Crystal, Space group, Method, m_h* (ab plane) [mₑ], "c-axis hole mass m_h,c [mₑ]"
PbIn2Br6, R3, r2SCAN+rVV10, 4.4, 1.2